Compound & Symmetry & System & Method & Result \\
\hline
PS2Ti2 & R-3m & - & r²SCAN+rVV10 & exfoliation energy 23.9 meV/Å²; exfoliation energy 49 meV/atom; layer states at Fermi level 0.47 per eV per atom; layer work function 5.72 eV; layer thickness between outermost nuclei 5.73 Å \\
GaSb & F-43m & La migration by the interstitial mechanism, zinc-blende, charge +3 & HSE06 & migration barrier (in all three dimensions) 1.94 eV \\
RbCrI3 & C2/c & (110) surface, ending in RbI over Rb & r²SCAN+U+rVV10 & surface energy 0.15 J/m2 \\
MoTe2 (001) surface & Cmce & outermost layer Te, subsurface Mo, pattern: 1 of 2 that end so & r²SCAN+rVV10 & cleavage energy 21.6 meV/Å²; tensile surface stress averaged over directions 0.1 N/m \\